At the dielectric-dependent range-separated hybrid r2SCAN level, Ti on Mo's site beside O on S's site in free-standing monolayer 2H-MoS2 (remark: such values missed their lab check) shows a (+1/0) charge transition level above the VBM of 0.24 eV, a (+1/0) charge transition level below the CBM of 2.51 eV, a vacuum-aligned ε(+1/0) of -6.41 eV, a (0/-1) charge transition level above the VBM of 1.22 eV, a (0/-1) charge transition level below the CBM of 1.53 eV and a vacuum-aligned ε(0/-1) of -5.44 eV.